First-principles data

According to r²SCAN, a film with its surfaces parallel to the (001) planes of Co3PtNi2 (thickness ≈ 10 Å, Ru substituted for the outermost Co) has a spin polarization P close to the Fermi level of -56.91 % and a maximum local spin moment of 2.019 μ_B.